First-principles data

Formula, Space group, Functional, Free-carrier plasma frequency [eV], Fermi velocity v_F (rms) [×10⁵ m/s], ρ·λ [×10⁻¹⁶ Ω m²], Smallest principal plasma frequency [eV], max. plasma freq. [eV], Product of resistivity and electron mean free path along the most favourable axis [×10⁻¹⁶ Ω m²]
Ti5VRu4, P4/mmm, DFT (r2SCAN), 3.27, 3.49, 21.0, 2.84, 3.47, 18.2
MoMn3Pd12, P4/mmm, DFT (r2SCAN), 3.09, 2.95, 17.9, 2.30, 3.41, 15.1
Ca2MgZnBi4, I-4m2, r2SCAN+rVV10, 4.07, 9.37, 37.4, 0.77, 4.95, 26.7
MnAu3, I4/mmm, DFT (r2SCAN), 5.10, 7.93, 15.8, 3.66, 5.69, 13.0
Ca2La4Sb3O2, I4/mmm, r2SCAN+rVV10, 2.46, 4.98, 44.6, 0.34, 3.00, 29.9
Y11Pt4Al9, Cmmm, DFT (r2SCAN), 2.74, 3.74, 27.2, 1.70, 3.97, 13.7
RhCu5Au2, I4/mmm, DFT (r2SCAN), 4.19, 6.09, 19.2, 4.05, 4.27, 18.6
La2Pd2Al, P4/mbm, DFT (r2SCAN), 3.44, 4.14, 18.3, 3.26, 3.76, 16.3